formula & case & method & distance from the Si atom to its nearest neighbour, Ga (charge 0) [Å] & displacement of the Si atom from the lattice site (charge 0) [Å] & distance from the Si atom to its nearest neighbour, Ga (charge -1) [Å] & displacement of the Si atom from the lattice site (charge -1) [Å] \\
\hline
GaN & substitutional Si impurity at the N site & HSE06 & 2.21 & 0.08 & 2.17 & 0.05 \\